Calculated properties

Compound, Symmetry, Case, Theory, Remark, Result
ReOF2, No. 12, -, r2SCAN, -, DOS within ~0.2 eV of EF 0.186 states/eV per atom
Ca2Al2Se5, P-3m1, -, LDA, -, theoretical max. energy gap near EF 0.605 eV; theoretical occupied-unoccupied gap 0.605 eV
CePtBi, No. 216, "(110)-oriented surface, 9.6 Å slab", LDA, -, net spin moment 0.25 μ_B/atom
SrMoO4, No. 14, "(001)-oriented surface, 10.5 Å slab", HSE06, -, theoretical band gap Eg 5.65 eV
Fr2MnCl4, No. 139, "Br on the Cl site (next to 1 Mn), site fraction 1/16", r2SCAN+rVV10, -, net magnetic moment of the simulation cell (spin only) 0.000 μB; highest spin moment of any atom 4.549 μB
TiRuNiAl, No. 216, "Mn on the Ni site, site fraction 1/8", HSE06, -, DOS within ~0.4 eV of EF 0.413 states/eV per atom
Zr2Ti2CrN5, I4/mmm, "(110) surface, 4.4 Å film", PBEsol+DMFT, -, maximum dynamically screened moment of a d shell in the paramagnetic state 3.851 μB; max. d-shell μ_inst 3.993 μB
ordered PbS0.5Se0.5, No. 141, -, PET-MAD-S 1.6 (machine-learned potential), -, volume per atom 28.2 Å3/atom
ZrMnPt2, I4/mmm, "(100) surface, 12.0 Å film", r2SCAN, -, surface energy γ 1.79 J m-2
BaPdZnAl, No. 160, "neutral Pd-on-Al antisite defect, 32-atom supercell, referenced to the pure elements", PET-OMat-S (machine-learned potential), -, formation enthalpy -0.08 eV
NaH2I, No. 11, "two-dimensional structure, 2L", rev-vdW-DF2, -, energy of cleavage 0.08 J m-2
Y2Pt3PdGa4, No. 115, -, vdW-DF2, -, DOS within ~0.4 eV of EF 0.567 states/eV per atom
MgCd2HgTe4, I-4, "I substituting for Te, 1 in 16", HSE06, -, theoretical max. energy gap near EF 1.419 eV; theoretical occupied-unoccupied gap 0.000 eV
SrMnGe, No. 129, "(100)-oriented surface, 4.0 Å slab", r2SCAN, -, net spin moment 1.14 μ_B/atom
stannite Cu2ZnGeS4, No. 121, "In on the Zn site, site fraction 1/5", r2SCAN, -, unit-cell parameter a 5.338 angstrom; lattice parameter c 10.63 angstrom; average bond length at the dopant site (4 nearest neighbors) 2.496 angstrom; change in average atomic volume 2.278 %
WPt3, No. 59, "(001)-oriented surface, 9.7 Å slab", MS-B86bl, doubtful: it includes the strain energy of another functional's geometry, surface energy γ 2.00 J m-2